Relaxed structures from a DFT study of Ru substituting for Si at the (011) twin boundary in MnP-type NiSi

They can include metastable forms and reference structures, such as a clean host or a free molecule. Learned potentials proposed many of the starting structures, and made any amorphous part.

A periodic cell (Ni48RuSi47), relaxed in r2SCAN:
96
Lattice="10.2221 0 0 0 10.034 0 0 0 11.1379" pbc="T T T"
Si 1.011 4.225 0.403
Si 6.093 4.183 0.418
Si 1.012 7.493 0.401
Si 6.093 7.533 0.417
Si 6.142 0.841 0.452
Ru 0.779 0.84 0.853
Ni 2.65 2.65 1.004
Ni 7.691 2.575 1.027
Ni 2.621 5.859 1.022
Ni 7.67 5.857 1.004
Ni 2.652 9.068 1.002
Ni 7.69 9.141 1.027
Ni 5.155 2.508 1.696
Ni 0.047 5.86 1.702
Ni 5.148 5.859 1.705
Ni 5.155 9.211 1.695
Ni 10.15 2.875 1.833
Ni 10.148 8.84 1.831
Si 8.763 0.841 2.108
Si 3.437 0.842 2.156
Si 3.577 4.205 2.32
Si 3.577 7.514 2.32
Si 8.563 4.294 2.371
Si 8.562 7.422 2.372
Si 1.704 9.177 3.148
Si 1.706 2.542 3.15
Si 6.842 2.485 3.199
Si 1.752 5.859 3.238
Si 6.843 9.232 3.199
Si 6.778 5.859 3.272
Ni 0.152 0.842 3.717
Ni 5.188 0.841 3.757
Ni 5.231 4.167 3.836
Ni 5.231 7.551 3.835
Ni 0.103 4.282 3.873
Ni 0.104 7.436 3.873
Ni 2.661 0.842 4.434
Ni 7.813 0.842 4.45
Ni 2.679 4.168 4.501
Ni 7.757 4.173 4.526
Ni 7.757 7.546 4.526
Ni 2.679 7.552 4.501
Si 9.407 2.518 5.041
Si 9.407 9.2 5.041
Si 4.266 2.487 5.077
Si 4.271 5.859 5.087
Si 4.267 9.231 5.078
Si 9.349 5.859 5.157
Si 0.995 0.842 5.96
Si 6.116 0.841 5.954
Si 0.998 4.199 6.026
Si 6.09 4.17 6.04
Si 0.998 7.518 6.025
Si 6.09 7.546 6.04
Ni 2.594 2.497 6.602
Ni 7.719 2.496 6.582
Ni 2.601 5.858 6.602
Ni 7.681 5.859 6.634
Ni 2.594 9.22 6.602
Ni 7.72 9.219 6.582
Ni 0.054 2.506 7.251
Ni 5.151 2.481 7.274
Ni 0.028 5.859 7.313
Ni 5.157 5.859 7.29
Ni 0.054 9.212 7.252
Ni 5.152 9.237 7.274
Si 3.528 0.842 7.908
Si 8.678 0.841 7.87
Si 3.553 4.177 7.853
Si 8.663 4.167 7.869
Si 3.554 7.54 7.852
Si 8.663 7.551 7.87
Si 1.716 2.492 8.821
Si 6.843 2.491 8.784
Si 1.715 5.858 8.786
Si 6.848 5.859 8.828
Si 1.716 9.227 8.821
Si 6.843 9.225 8.784
Ni 0.127 0.841 9.35
Ni 5.234 0.841 9.386
Ni 0.117 4.159 9.386
Ni 5.244 4.176 9.362
Ni 5.244 7.54 9.362
Ni 0.118 7.558 9.386
Ni 2.688 4.206 10.033
Ni 2.688 7.513 10.032
Ni 2.655 0.843 10.12
Ni 7.806 0.842 10.07
Ni 7.809 4.147 10.059
Ni 7.809 7.57 10.059
Si 4.286 2.515 10.637
Si 4.307 5.859 10.632
Si 9.364 5.859 10.619
Si 4.287 9.204 10.636
Si 9.505 2.423 10.761
Si 9.504 9.294 10.76

A periodic cell (Ni80RuSi79), relaxed in r2SCAN with the first 24 atoms held:
160
Lattice="5.111 6.4961 0 -5.111 6.4961 0 0 0 28.746" pbc="T T T"
Ni 1.278 2.086 0
Ni -1.278 2.733 0
Ni -1.278 5.334 0
Ni 3.833 5.334 0
Ni -3.833 5.981 0
Ni 1.278 5.981 0
Ni 1.278 8.582 0
Ni -1.278 9.229 0
Si -0.401 0.762 0.951
Si 0.401 4.01 0.951
Si -0.401 7.258 0.951
Si 0.401 10.507 0.951
Si -2.846 5.54 1.96
Si 2.265 5.54 1.96
Si -2.265 8.788 1.96
Si 2.846 8.788 1.96
Si -0.291 2.292 26.787
Si 0.291 5.54 26.787
Si -0.291 8.788 26.787
Si 0.291 12.036 26.787
Si -2.956 4.011 27.796
Si 2.155 4.01 27.796
Si -2.155 7.258 27.796
Si 2.956 7.258 27.796
Ni -1.215 4.219 2.685
Ni -3.895 7.467 2.681
Ni 1.217 7.466 2.691
Ni -1.219 10.714 2.683
Ni 1.315 3.674 3.069
Ni -1.316 6.918 3.071
Ni 3.792 6.918 3.067
Ni 1.317 10.17 3.072
Si -0.349 2.353 3.844
Si -0.35 8.854 3.846
Si 0.344 12.1 3.84
Si 0.349 5.603 3.855
Si -2.177 4.026 4.79
Si 2.914 4.028 4.791
Si -2.928 7.274 4.789
Si 2.192 7.279 4.794
Ni 1.228 2.735 5.587
Ni -1.246 5.969 5.585
Ni 3.869 5.974 5.588
Ni 1.246 9.236 5.585
Ni -1.314 2.155 5.931
Ni -3.801 5.388 5.917
Ni 1.316 5.4 5.949
Ni -1.333 8.648 5.92
Si 0.36 0.849 6.689
Si 0.353 7.358 6.683
Si -0.374 10.579 6.702
Si -0.351 4.096 6.762
Si -2.22 5.745 7.661
Si 2.951 5.729 7.684
Si -2.956 9.007 7.678
Si 2.225 9.001 7.668
Ni -1.259 7.724 8.412
Ni 1.215 10.91 8.421
Ni 1.269 4.45 8.521
Ni 3.895 7.69 8.454
Ni 1.358 7.123 8.722
Ni -1.305 3.876 8.849
Ni -3.825 7.112 8.767
Ni -1.325 10.33 8.798
Si -0.34 5.863 9.448
Si 0.349 9.01 9.59
Si -0.353 12.275 9.595
Si 0.381 2.561 9.69
Si -3.011 4.065 10.518
Si -2.306 7.424 10.496
Si 2.949 7.47 10.529
Si 2.212 4.137 10.646
Ni 1.319 6.123 11.086
Ni -1.483 5.468 11.274
Ni -3.924 6.054 11.346
Ni -1.233 9.255 11.333
Ni -1.227 2.872 11.364
Ni 3.823 5.548 11.708
Ni 1.289 8.725 11.721
Ni 1.391 2.33 11.797
Si -0.285 7.198 12.34
Si -0.297 1.021 12.378
Si 0.296 10.654 12.454
Ru -0.002 4.906 13.047
Si -2.696 5.418 13.331
Si 2.206 5.422 13.337
Si -2.052 8.747 13.444
Si 2.974 8.906 13.457
Ni -3.789 7.379 14.13
Ni 3.829 6.78 14.272
Ni -1.222 6.8 14.444
Ni 1.32 7.421 14.371
Ni 1.255 10.08 14.386
Ni -1.213 10.693 14.423
Ni 1.418 3.398 14.487
Ni -1.42 4.084 14.918
Si -0.297 2.153 15.267
Si 0.445 12.085 15.275
Si 0.403 5.44 15.383
Si -0.338 8.756 15.376
Si -2.277 7.289 16.327
Si 2.82 7.262 16.254
Si 2.337 4.037 16.361
Si -3.006 4.06 16.468
Ni 1.246 2.145 17.085
Ni -1.243 5.378 17.121
Ni 3.917 5.396 17.085
Ni 1.225 8.584 17.154
Ni -1.306 2.7 17.32
Ni 1.338 5.918 17.454
Ni -3.818 5.959 17.462
Ni -1.294 9.162 17.49
Si -0.362 0.805 18.197
Si 0.342 4.002 18.213
Si -0.35 7.22 18.239
Si 0.333 10.513 18.271
Si -2.208 5.662 19.192
Si 2.943 5.659 19.171
Si -2.927 8.903 19.185
Si 2.232 8.907 19.177
Ni -1.235 3.725 19.972
Ni -3.881 6.964 19.982
Ni 1.259 6.963 19.967
Ni -1.242 10.203 19.992
Ni 1.318 4.307 20.298
Ni 3.803 7.548 20.303
Ni -1.315 7.554 20.309
Ni 1.321 10.793 20.336
Si 0.361 2.365 21.079
Si -0.353 5.617 21.078
Si 0.369 8.845 21.085
Si -0.362 12.1 21.091
Si -2.181 4.011 22.059
Si 2.916 4.009 22.06
Si -2.921 7.258 22.053
Si 2.203 7.255 22.05
Ni -1.234 2.062 22.832
Ni -3.868 5.311 22.83
Ni 1.241 5.315 22.826
Ni -1.239 8.557 22.825
Ni 1.312 2.654 23.159
Ni -1.309 5.904 23.157
Ni 3.799 5.899 23.166
Ni 1.319 9.149 23.158
Si 0.372 0.705 23.961
Si -0.366 3.957 23.96
Si 0.372 7.205 23.956
Si -0.365 10.447 23.958
Si -2.897 5.58 24.908
Si 2.211 5.581 24.909
Si -2.212 8.829 24.906
Si 2.901 8.829 24.909
Ni 1.24 3.655 25.676
Ni -1.239 6.904 25.675
Ni 3.872 6.903 25.677
Ni 1.242 10.15 25.677
Ni -1.335 4.206 26.062
Ni -3.773 7.453 26.063
Ni 1.336 7.454 26.059
Ni -1.335 10.701 26.058

A periodic cell (Ni80RuSi79), relaxed in r2SCAN with the first 24 atoms held:
160
Lattice="5.111 6.4961 0 -5.111 6.4961 0 0 0 28.746" pbc="T T T"
Ni 1.278 2.086 0
Ni -1.278 2.733 0
Ni -1.278 5.334 0
Ni 3.833 5.334 0
Ni -3.833 5.981 0
Ni 1.278 5.981 0
Ni 1.278 8.582 0
Ni -1.278 9.229 0
Si -0.401 0.762 0.951
Si 0.401 4.01 0.951
Si -0.401 7.258 0.951
Si 0.401 10.507 0.951
Si -2.846 5.54 1.96
Si 2.265 5.54 1.96
Si -2.265 8.788 1.96
Si 2.846 8.788 1.96
Si -0.291 2.292 26.787
Si 0.291 5.54 26.787
Si -0.291 8.788 26.787
Si 0.291 12.036 26.787
Si -2.956 4.011 27.796
Si 2.155 4.01 27.796
Si -2.155 7.258 27.796
Si 2.956 7.258 27.796
Ni -1.216 4.221 2.684
Ni -3.894 7.469 2.686
Ni 1.218 7.469 2.689
Ni -1.214 10.718 2.684
Ni 1.32 3.679 3.069
Ni -1.314 6.924 3.07
Ni 3.795 6.924 3.072
Ni 1.318 10.175 3.075
Si -0.347 2.363 3.848
Si 0.35 5.608 3.852
Si -0.347 8.858 3.85
Si 0.349 12.106 3.852
Si -2.181 4.047 4.795
Si 2.933 4.052 4.792
Si -2.914 7.294 4.791
Si 2.191 7.303 4.798
Ni 1.249 2.759 5.578
Ni -1.232 5.994 5.594
Ni 3.871 5.997 5.596
Ni 1.237 9.255 5.599
Ni -1.314 2.179 5.933
Ni -3.787 5.415 5.935
Ni 1.322 5.422 5.94
Ni -1.316 8.676 5.937
Si 0.372 0.885 6.685
Si -0.339 4.11 6.732
Si 0.359 7.374 6.708
Si -0.366 10.622 6.747
Si -2.159 5.766 7.682
Si 2.912 5.795 7.69
Si 2.192 9.021 7.678
Si -2.909 9.059 7.672
Ni 3.893 7.764 8.434
Ni 1.271 10.962 8.447
Ni 1.235 4.485 8.509
Ni -1.237 7.734 8.461
Ni -3.751 7.165 8.741
Ni -1.296 3.88 8.813
Ni 1.301 7.162 8.781
Ni -1.325 10.408 8.842
Si -0.29 12.37 9.455
Si -0.376 5.853 9.608
Si 0.401 2.581 9.664
Si 0.351 9.099 9.657
Si -2.269 7.495 10.54
Si 2.874 7.506 10.516
Si -2.911 4.172 10.557
Si 2.153 4.244 10.612
Ni 1.199 6.22 11.246
Ni -3.837 6.108 11.296
Ni -1.225 2.873 11.352
Ni 3.898 5.63 11.388
Ni -1.278 9.391 11.354
Ni -1.382 5.569 11.683
Ni 1.318 2.367 11.834
Ni 1.307 8.876 11.77
Si -0.363 7.504 12.345
Si -0.284 0.9 12.42
Si 0.136 4.258 12.663
Si -0.062 10.758 12.724
Ru 2.375 4.705 13.039
Si -2.983 5.502 13.386
Si 2.968 8.744 13.417
Si -2.17 8.892 13.59
Ni 1.286 7.305 14.015
Ni 3.793 6.701 14.333
Ni -1.251 6.758 14.286
Ni -3.835 7.379 14.349
Ni 1.324 10.048 14.319
Ni -1.343 4.145 14.52
Ni 1.075 3.288 14.639
Ni -1.152 10.537 14.913
Si 0.514 5.462 15.143
Si -0.141 8.557 15.338
Si -0.55 2.088 15.414
Si 0.432 12.027 15.372
Si -2.285 7.215 16.248
Si 2.648 7.162 16.199
Si -2.889 3.928 16.372
Si 2.199 4.027 16.395
Ni 1.2 2.065 17.04
Ni -1.234 5.312 17.047
Ni 3.885 5.338 17.114
Ni 1.227 8.52 17.263
Ni -1.296 9.131 17.326
Ni -1.355 2.595 17.5
Ni -3.785 5.869 17.46
Ni 1.281 5.858 17.463
Si -0.342 0.691 18.22
Si 0.301 3.936 18.223
Si -0.41 7.19 18.192
Si 0.34 10.447 18.247
Si -2.9 8.849 19.114
Si -2.186 5.597 19.162
Si 2.909 5.631 19.172
Si 2.187 8.883 19.269
Ni -1.237 3.672 20.009
Ni -3.86 6.914 19.972
Ni 1.219 6.93 19.962
Ni -1.261 10.178 19.962
Ni 1.308 4.258 20.286
Ni -1.332 7.501 20.297
Ni 3.803 7.52 20.302
Ni 1.311 10.774 20.339
Si 0.383 2.314 21.066
Si -0.361 5.572 21.081
Si 0.33 8.825 21.086
Si -0.372 12.074 21.076
Si 2.913 3.987 22.042
Si 2.187 7.24 22.037
Si -2.197 3.99 22.075
Si -2.918 7.228 22.052
Ni -1.239 2.042 22.82
Ni -3.88 5.293 22.829
Ni 1.239 5.296 22.822
Ni -1.247 8.536 22.835
Ni 1.315 2.635 23.148
Ni -1.312 5.883 23.162
Ni 3.791 5.884 23.151
Ni 1.302 9.128 23.161
Si 0.365 0.691 23.953
Si -0.364 3.936 23.955
Si 0.369 7.183 23.958
Si -0.376 10.435 23.958
Si -2.902 5.576 24.907
Si 2.212 5.575 24.905
Si -2.216 8.823 24.91
Si 2.898 8.824 24.903
Ni 1.239 3.65 25.677
Ni -1.242 6.899 25.676
Ni 3.869 6.9 25.674
Ni 1.239 10.146 25.675
Ni -1.335 4.202 26.055
Ni -3.778 7.449 26.059
Ni 1.336 7.451 26.057
Ni -1.337 10.7 26.061

A periodic cell (Ni80RuSi79), relaxed in r2SCAN with the first 24 atoms held:
160
Lattice="5.111 6.4961 0 -5.111 6.4961 0 0 0 28.746" pbc="T T T"
Ni 1.278 2.086 0
Ni -1.278 2.733 0
Ni -1.278 5.334 0
Ni 3.833 5.334 0
Ni -3.833 5.981 0
Ni 1.278 5.981 0
Ni 1.278 8.582 0
Ni -1.278 9.229 0
Si -0.401 0.762 0.951
Si 0.401 4.01 0.951
Si -0.401 7.258 0.951
Si 0.401 10.507 0.951
Si -2.846 5.54 1.96
Si 2.265 5.54 1.96
Si -2.265 8.788 1.96
Si 2.846 8.788 1.96
Si -0.291 2.292 26.787
Si 0.291 5.54 26.787
Si -0.291 8.788 26.787
Si 0.291 12.036 26.787
Si -2.956 4.011 27.796
Si 2.155 4.01 27.796
Si -2.155 7.258 27.796
Si 2.956 7.258 27.796
Ni -1.221 4.206 2.691
Ni -3.896 7.455 2.688
Ni 1.221 7.454 2.682
Ni -1.22 10.705 2.683
Ni 1.311 3.656 3.071
Ni -1.32 6.906 3.072
Ni 3.795 6.905 3.068
Ni 1.316 10.153 3.066
Si 0.345 5.587 3.841
Si -0.345 8.833 3.826
Si 0.338 12.076 3.839
Si -0.349 2.333 3.854
Si -2.194 3.963 4.794
Si 2.923 3.962 4.787
Si -2.945 7.203 4.791
Si 2.2 7.216 4.787
Ni 1.244 2.654 5.592
Ni -1.254 5.915 5.582
Ni 3.872 5.908 5.599
Ni 1.233 9.157 5.578
Ni -1.316 2.08 5.946
Ni -3.816 5.316 5.922
Ni 1.33 5.324 5.915
Ni -1.322 8.558 5.892
Si 0.359 0.767 6.742
Si -0.349 4.03 6.677
Si 0.365 7.262 6.657
Si -0.385 10.498 6.699
Si -2.234 5.614 7.654
Si 2.939 5.612 7.683
Si -2.908 8.859 7.666
Si 2.159 8.853 7.665
Ni 1.257 4.305 8.441
Ni -1.225 7.531 8.376
Ni 1.199 10.81 8.424
Ni 3.858 7.572 8.474
Ni -1.337 3.721 8.701
Ni 1.306 6.938 8.727
Ni -3.808 7.004 8.84
Ni -1.335 10.218 8.792
Si -0.333 5.596 9.548
Si 0.339 2.476 9.584
Si 0.354 8.885 9.557
Si -0.394 12.162 9.633
Si -2.98 4.056 10.475
Si -2.038 7.129 10.461
Si 2.812 7.263 10.512
Si 2.17 3.997 10.655
Ni -1.408 2.698 11.09
Ni -3.862 5.926 11.293
Ni 1.218 5.949 11.277
Ni -1.18 9.187 11.274
Ni -3.544 8.371 11.379
Ni -1.286 5.322 11.635
Ni 1.291 8.7 11.7
Ni 3.76 5.521 11.764
Si -0.261 1.035 12.31
Si -0.302 7.299 12.424
Si 0.256 10.624 12.423
Ru 0.442 3.673 12.499
Si -2.057 2.614 13.302
Si -2.23 9.04 13.341
Si 2.023 5.568 13.398
Si -2.889 5.699 13.396
Ni -3.868 7.681 14.201
Ni 3.792 6.989 14.251
Ni 1.296 7.647 14.296
Ni -1.255 10.907 14.34
Ni -1.287 7.022 14.407
Ni 1.286 10.252 14.37
Ni -1.317 4.419 14.576
Ni 1.349 3.756 14.674
Si -0.397 2.429 15.259
Si -0.409 8.989 15.294
Si 0.389 12.277 15.265
Si 0.423 5.775 15.357
Si 2.824 7.465 16.242
Si -2.892 4.272 16.344
Si -2.288 7.529 16.321
Si 2.311 4.277 16.49
Ni -1.224 5.596 17.033
Ni 1.231 8.826 17.039
Ni 1.211 2.351 17.07
Ni 3.933 5.607 17.087
Ni -1.32 2.879 17.376
Ni -3.799 6.142 17.422
Ni 1.337 6.151 17.488
Ni -1.28 9.369 17.471
Si -0.341 0.981 18.203
Si 0.322 4.214 18.222
Si -0.337 7.442 18.218
Si 0.368 10.7 18.222
Si -2.19 5.8 19.143
Si 2.204 9.04 19.138
Si 2.948 5.81 19.184
Si -2.922 9.056 19.16
Ni -1.242 3.853 19.959
Ni -3.865 7.099 19.959
Ni 1.249 7.098 19.968
Ni -1.229 10.345 19.975
Ni 1.317 4.439 20.304
Ni -1.314 7.685 20.289
Ni 3.803 7.692 20.294
Ni 1.329 10.924 20.302
Si 0.369 2.489 21.072
Si -0.367 5.739 21.074
Si 0.376 8.976 21.075
Si -0.353 12.234 21.081
Si -2.187 4.087 22.045
Si 2.925 4.094 22.047
Si -2.914 7.337 22.038
Si 2.204 7.337 22.043
Ni -1.231 2.14 22.819
Ni -3.867 5.39 22.817
Ni 1.241 5.391 22.815
Ni -1.234 8.637 22.812
Ni 1.318 2.725 23.154
Ni -1.313 5.971 23.158
Ni 3.802 5.971 23.164
Ni 1.319 9.219 23.16
Si 0.374 0.774 23.958
Si -0.366 4.021 23.957
Si 0.37 7.269 23.955
Si -0.365 10.515 23.958
Si -2.9 5.601 24.903
Si 2.21 5.601 24.902
Si -2.207 8.848 24.899
Si 2.906 8.849 24.902
Ni 1.24 3.671 25.676
Ni -1.237 6.919 25.677
Ni 3.873 6.919 25.678
Ni 1.241 10.166 25.677
Ni -1.337 4.217 26.063
Ni -3.771 7.465 26.063
Ni 1.339 7.464 26.06
Ni -1.337 10.712 26.062

A periodic cell (Ni80RuSi79), relaxed in r2SCAN with the first 24 atoms held:
160
Lattice="5.111 6.4961 0 -5.111 6.4961 0 0 0 28.746" pbc="T T T"
Ni 1.278 2.086 0
Ni -1.278 2.733 0
Ni -1.278 5.334 0
Ni 3.833 5.334 0
Ni -3.833 5.981 0
Ni 1.278 5.981 0
Ni 1.278 8.582 0
Ni -1.278 9.229 0
Si -0.401 0.762 0.951
Si 0.401 4.01 0.951
Si -0.401 7.258 0.951
Si 0.401 10.507 0.951
Si -2.846 5.54 1.96
Si 2.265 5.54 1.96
Si -2.265 8.788 1.96
Si 2.846 8.788 1.96
Si -0.291 2.292 26.787
Si 0.291 5.54 26.787
Si -0.291 8.788 26.787
Si 0.291 12.036 26.787
Si -2.956 4.011 27.796
Si 2.155 4.01 27.796
Si -2.155 7.258 27.796
Si 2.956 7.258 27.796
Ni -1.219 4.207 2.684
Ni -3.897 7.453 2.678
Ni 1.217 7.453 2.689
Ni -1.226 10.703 2.686
Ni 1.311 3.652 3.065
Ni -1.318 6.899 3.067
Ni 3.79 6.901 3.068
Ni 1.308 10.146 3.064
Si -0.348 2.33 3.835
Si 0.344 5.578 3.844
Si -0.363 8.83 3.834
Si 0.336 12.075 3.827
Si -2.19 3.945 4.778
Si 2.9 3.957 4.789
Si -2.94 7.196 4.779
Si 2.189 7.201 4.788
Ni 1.226 2.643 5.585
Ni -1.26 5.89 5.568
Ni 3.859 5.892 5.588
Ni 1.231 9.148 5.553
Ni -1.316 2.064 5.919
Ni -3.813 5.295 5.898
Ni 1.305 5.318 5.94
Ni -1.356 8.563 5.915
Si 0.323 7.269 6.65
Si 0.354 0.747 6.695
Si -0.347 4.001 6.71
Si -0.376 10.487 6.678
Si -2.244 5.585 7.622
Si 2.183 8.812 7.63
Si 2.915 5.572 7.677
Si -2.978 8.866 7.688
Ni -1.297 7.545 8.416
Ni 3.87 7.514 8.44
Ni 1.223 10.753 8.412
Ni 1.223 4.295 8.546
Ni -1.345 3.653 8.738
Ni 1.284 6.943 8.661
Ni -3.814 6.942 8.773
Ni -1.32 10.164 8.757
Si -0.516 5.644 9.425
Si 0.357 8.849 9.512
Si -0.343 12.107 9.545
Si 0.312 2.353 9.658
Si -2.933 3.909 10.51
Si 2.938 7.152 10.544
Si 2.244 3.886 10.571
Si -2.259 7.23 10.557
Ni 1.138 5.793 10.84
Ni -3.889 5.872 11.32
Ni -1.2 9.094 11.31
Ni -1.248 2.642 11.408
Ni 1.355 8.457 11.526
Ni -1.4 5.304 11.57
Ni 3.842 5.263 11.576
Ni 1.283 2.116 11.793
Si 0.396 4.219 12.382
Si -0.253 7.128 12.416
Si 0.347 10.442 12.419
Si -0.399 0.675 12.519
Ru 1.925 6.233 13.111
Si -2.913 5.642 13.408
Si -2.08 8.843 13.428
Si 2.703 8.659 13.48
Ni -1.258 4.249 14.153
Ni 1.305 3.598 14.318
Ni -3.812 7.561 14.341
Ni -1.283 10.86 14.279
Ni 1.298 10.226 14.442
Ni -1.25 6.937 14.463
Ni 3.889 6.959 14.598
Si 0.515 5.598 15.049
Ni 1.293 7.696 15.051
Si -0.376 2.463 15.325
Si -0.441 9.03 15.394
Si 0.444 12.164 15.351
Si 2.351 4.241 16.213
Si -2.761 4.237 16.323
Si -2.288 7.486 16.347
Si 2.969 7.572 16.529
Ni -1.168 5.604 17.036
Ni 1.251 2.367 17.071
Ni 3.924 5.59 17.083
Ni 1.235 8.872 17.171
Ni 1.333 6.141 17.3
Ni -1.248 2.93 17.502
Ni -3.762 6.116 17.484
Ni -1.324 9.388 17.487
Si 0.408 4.265 18.2
Si -0.314 7.446 18.207
Si 0.355 10.705 18.244
Si -0.278 0.975 18.263
Si 2.911 5.818 19.137
Si -2.14 5.808 19.152
Si -2.923 9.07 19.18
Si 2.218 9.086 19.212
Ni -1.199 3.873 19.982
Ni -3.836 7.105 19.988
Ni 1.262 7.124 19.968
Ni -1.234 10.368 19.975
Ni 1.34 4.458 20.306
Ni -1.291 7.702 20.294
Ni 3.816 7.697 20.322
Ni 1.339 10.968 20.314
Si 0.392 2.501 21.09
Si -0.343 5.757 21.081
Si 0.379 9.015 21.083
Si -0.359 12.244 21.082
Si -2.174 4.106 22.05
Si 2.927 4.103 22.051
Si -2.895 7.352 22.058
Si 2.203 7.356 22.052
Ni -1.223 2.155 22.825
Ni -3.859 5.402 22.818
Ni 1.249 5.405 22.825
Ni -1.221 8.654 22.823
Ni 1.329 2.736 23.174
Ni -1.299 5.987 23.166
Ni 3.805 5.988 23.162
Ni 1.327 9.235 23.167
Si 0.38 0.782 23.962
Si -0.358 4.033 23.965
Si 0.381 7.284 23.965
Si -0.359 10.533 23.961
Si -2.896 5.604 24.903
Si 2.214 5.605 24.907
Si -2.2 8.854 24.906
Si 2.908 8.853 24.905
Ni 1.244 3.673 25.681
Ni -1.234 6.922 25.679
Ni 3.877 6.922 25.678
Ni 1.243 10.17 25.679
Ni -1.336 4.219 26.066
Ni -3.769 7.466 26.066
Ni 1.342 7.467 26.071
Ni -1.335 10.715 26.066

A slab (Ni80RuSi79), relaxed in r2SCAN with the first 24 atoms held:
160
Lattice="5.111 6.4961 0 -5.111 6.4961 0 0 0 40.47" pbc="T T F"
Si -0.293 2.347 19.711
Si 0.298 5.595 19.711
Si -0.293 8.843 19.711
Si 0.298 12.091 19.711
Si -2.95 4.055 20.719
Si 2.161 4.055 20.719
Si -2.156 7.303 20.719
Si 2.955 7.303 20.719
Ni 1.278 2.13 21.662
Ni -1.276 2.772 21.68
Ni -1.273 5.379 21.662
Ni 3.838 5.378 21.662
Ni -3.829 6.02 21.68
Ni 1.282 6.02 21.68
Ni 1.278 8.627 21.662
Ni -1.276 9.268 21.68
Si -0.399 0.802 22.62
Si 0.404 4.05 22.62
Si -0.399 7.298 22.62
Si 0.404 10.546 22.62
Si -2.842 5.568 23.636
Si 2.269 5.568 23.636
Si -2.263 8.816 23.636
Si 2.848 8.816 23.636
Si -2.956 5.709 6.499
Si 2.155 5.709 6.499
Si -2.15 8.958 6.5
Si 2.961 8.958 6.5
Ni 1.283 3.763 7.283
Ni -1.279 7.011 7.282
Ni 3.833 7.011 7.282
Ni 1.283 10.259 7.283
Ni -1.343 4.4 7.511
Ni -3.763 7.647 7.51
Ni 1.348 7.647 7.51
Ni -1.343 10.896 7.511
Si -0.347 2.462 8.208
Si 0.352 5.71 8.208
Si -0.347 8.958 8.208
Si 0.352 12.207 8.208
Si -2.885 4.224 9.258
Si 2.226 4.224 9.258
Si -2.221 7.472 9.258
Si 2.89 7.472 9.258
Ni 1.233 2.29 10.024
Ni -1.228 5.538 10.024
Ni 3.883 5.538 10.024
Ni 1.233 8.786 10.024
Ni -1.305 2.865 10.341
Ni -3.801 6.113 10.342
Ni 1.31 6.113 10.342
Ni -1.305 9.361 10.341
Si -0.355 0.928 11.127
Si 0.36 4.176 11.127
Si -0.355 7.424 11.127
Si 0.36 10.672 11.127
Si -2.197 5.816 12.091
Si 2.914 5.816 12.091
Si -2.909 9.064 12.09
Si 2.202 9.064 12.09
Ni -1.236 3.873 12.879
Ni -3.87 7.121 12.879
Ni 1.241 7.121 12.879
Ni -1.237 10.369 12.879
Ni 1.319 4.457 13.207
Ni -1.314 7.705 13.207
Ni 3.797 7.705 13.207
Ni 1.319 10.953 13.206
Si 0.365 2.512 13.996
Si -0.36 5.761 13.996
Si 0.364 9.009 13.996
Si -0.36 12.256 13.996
Si -2.194 4.12 14.96
Si 2.917 4.119 14.96
Si -2.912 7.368 14.961
Si 2.198 7.367 14.96
Ni -1.236 2.174 15.736
Ni -3.87 5.422 15.735
Ni 1.241 5.422 15.736
Ni -1.236 8.67 15.737
Ni 1.317 2.754 16.083
Ni -1.312 6.002 16.084
Ni 3.799 6.002 16.083
Ni 1.317 9.25 16.083
Si 0.368 0.807 16.875
Si -0.364 4.055 16.875
Si 0.369 7.303 16.875
Si -0.363 10.551 16.875
Si -2.903 5.649 17.824
Si 2.208 5.649 17.824
Si -2.203 8.898 17.824
Si 2.908 8.897 17.824
Ni 1.242 3.718 18.599
Ni -1.237 6.966 18.601
Ni 3.874 6.965 18.601
Ni 1.242 10.213 18.6
Ni -1.334 4.271 18.977
Ni -3.772 7.519 18.976
Ni 1.339 7.52 18.977
Ni -1.334 10.767 18.977
Ni -3.892 7.494 24.344
Ni -1.215 4.233 24.357
Ni 1.217 7.49 24.365
Ni -1.219 10.732 24.363
Ni 1.32 3.692 24.747
Ni -1.317 6.939 24.738
Ni 3.795 6.945 24.743
Ni 1.313 10.183 24.74
Si -0.327 2.364 25.533
Si 0.338 5.619 25.505
Si -0.355 8.864 25.536
Si 0.345 12.124 25.488
Si -2.174 3.985 26.462
Si 2.926 4.015 26.485
Si 2.187 7.239 26.466
Si -2.912 7.284 26.458
Ni 1.255 9.178 27.244
Ni 1.24 2.71 27.305
Ni -1.249 5.948 27.253
Ni 3.887 5.973 27.263
Ni -3.768 5.375 27.535
Ni -1.314 2.102 27.604
Ni 1.297 5.368 27.579
Ni -1.326 8.632 27.631
Si -0.272 10.566 28.318
Si 0.396 0.802 28.419
Si -0.378 4.061 28.37
Si 0.329 7.308 28.417
Si -2.257 5.642 29.336
Si 2.86 5.632 29.314
Si -2.938 8.884 29.404
Si 2.146 8.859 29.359
Ni 1.187 4.341 30.041
Ni 3.845 7.527 30.096
Ni -1.248 7.569 30.151
Ni -1.239 10.263 30.246
Ni 1.285 10.76 30.255
Ni -1.373 3.702 30.398
Ni -3.754 6.99 30.527
Ni 1.296 7.008 30.482
Si -0.394 5.665 31.102
Si -0.335 12.125 31.132
Si 0.125 2.336 31.351
Si 0.054 8.915 31.498
Ru -2.806 9.27 31.898
Si 2.947 6.9 32.228
Si 2.259 10.047 32.301
Si -2.273 6.998 32.526
Ni 1.288 5.479 32.669
Ni -3.887 5.499 32.844
Ni -1.331 11.241 32.934
Ni -1.166 4.851 33.021
Ni -1.192 2.231 33.229
Ni 1.34 8.147 33.193
Si 0.706 3.52 33.549
Ni -1.071 8.677 33.622
Ni -3.95 7.89 33.787
Si -0.184 6.65 33.892
Si 4.587 6.563 34.021
Si 0.47 10.205 33.992
